Simulation summary

AuNbSe4 (space group C2/m) was studied in r2SCAN+rVV10, where its density equals 7.71 g/cm³, its energy above competing phases equals 123 meV/atom, its cohesive energy equals 4.01 eV/atom and its states at Fermi level equals 0.54 per eV per atom.
Within r²SCAN, CuHfO6Y2 (space group P21/c) is found to have an energy of formation of -3.21 eV/atom.
Within HSE06, O8Pb5Sn (space group P21212) is found to have a calculated least direct gap of 2.45 eV.
Ag2Se (space group I4/m) was studied in r²SCAN, where its electronic permittivity by r2SCAN equals 6.42.
Within r²SCAN, a Ca2O5Sc2(0 0 1) slab (space group Cmcm) is found to have a surface energy of 1.23 J/m2.
Within r²SCAN, a B2S(20-21) slab (space group P-3m1) is found to have a surface energy of 0.25 J/m2.
Within derived from AFQMC on cohesion (with the RPA's size correction), chalcopyrite As2BeSi is found to have a correlation contribution to the cohesive energy of 1.66 eV per atom.
CoFeGe2 (space group C2/m) was studied in r²SCAN, where its density equals 8.02 g/cm³, its energy above competing phases equals 130 meV/atom, its cohesive energy equals 4.27 eV/atom and its states at Fermi level equals 0.42 per eV per atom.
a Ba2O6TeZn(1 1 0) slab (space group Fm-3m) was studied in r2SCAN+rVV10, where its surface energy equals 1.29 J/m2.
O4WZn2 (space group C2221) was studied in r2SCAN+U, where its bulk modulus equals 166 GPa.
Within r2SCAN+U, AgNi3Fe2O4(BO3)2 (space group P21/c) is found to have a density of 5.39 g/cm³ and an energy above competing phases of 48 meV/atom.
Within HSE06, Li2NbO6Ru (space group R-3) is found to have a calculated least direct gap of 2.62 eV.
CsRb3Cr3VCl12 (space group R-3) was studied in r2SCAN+rVV10, where its density equals 3.45 g/cm³ and its cohesive energy equals 3.65 eV/atom.
Within r2SCAN+U, GaO (space group Pbca) (no spin) is found to have a volume of 14.3 Å³/atom.
Within r2SCAN+U, FeSc3O6 (space group C2) is found to have a net moment of 0.00 μB/atom.
Within r²SCAN, Bi3HfLa3PbPt4 (space group P-43m) is found to have a density of 11.52 g/cm³, an energy above competing phases of 76 meV/atom, a cohesive energy of 5.25 eV/atom and a states at Fermi level of 0.02 per eV per atom.
La2MgSnTe6 (space group P21/m) was studied in r2SCAN+rVV10, where its net moment equals 0.00 μB/atom.
When NZr (Fm-3m) is measured, the bulk modulus is 248 GPa. Within r²SCAN, rocksalt NZr (space group Fm-3m) is found to have a bulk modulus of 264 GPa.
Bi3Cu3Ni2 (space group P3) was studied in r2SCAN+rVV10, where its density equals 9.69 g/cm³, its energy above competing phases equals 42 meV/atom, its cohesive energy equals 3.69 eV/atom and its states at Fermi level equals 0.49 per eV per atom.
Within r²SCAN, Cu2O5Zr2 (space group P-1) is found to have a volume of 13.6 Å³/atom.
Within r2SCAN+U, CoMg6O8 (space group Fm-3m) is found to have a bulk modulus of 154 GPa.
Within r2SCAN+rVV10, GeS3Se (space group C2) is found to have an energy of formation of -0.21 eV/atom.
In5C3 (space group P-3m1) was studied in r²SCAN, where its energy of formation equals 0.86 eV/atom.
Fe3Ga5O12 (space group P-3m1) was studied in HSE06, where its calculated least direct gap equals 3.21 eV, its density equals 5.67 g/cm³ and its energy above competing phases equals 102 meV/atom.
InScSe4Zn (space group R3m) was studied in r2SCAN+rVV10, where its net moment equals 0.00 μB/atom.
Within r2SCAN+rVV10, ordered InTe0.5Se0.5 (space group P-6m2) is found to have a net moment of 0.00 μB/atom.
Within r²SCAN, Co6ScTa (space group Fm-3m) is found to have an energy of formation of -0.02 eV/atom.
NiGeRuO5 (space group I4/mmm) was studied in r2SCAN+U, where its density equals 5.52 g/cm³ and its energy above competing phases equals 280 meV/atom.
Ga2IrO5 (space group C2/m) was studied in r²SCAN, where its volume equals 10.6 Å³/atom.
Within r²SCAN, a NO3ScY2(10-11) slab (space group R3m) is found to have a surface energy of 1.16 J/m2.
Within r²SCAN, Mn3MoN4 (space group I-42m) is found to have an energy of formation of -0.60 eV/atom.
Within r2SCAN+rVV10, Ba2FNPb2Sr4 (space group Cmmm) is found to have a net moment of 0.00 μB/atom.